At the PET-OMat-S (machine-learned potential) level, Y4MnFeZn2C2 [I4/mmm] (remark: doubtful: the cell and its end members may not have kept one structure) shows an enthalpy of mixing ΔH_mix from the P4/mmm end members Y2FeZnC and Y2MnZnC of -2.028 meV atom⁻¹.